Calculated properties

| compound | symmetry | method | remark | ΔE_mix vs. Pa-3 IrS2 and Pa-3 RuS2 [meV atom⁻¹] |
|---|---|---|---|---|
| Ru3IrS8 | R-3, rhombohedral | HSE06 | doubtful: it includes the strain energy of another functional's geometry | 15.62 |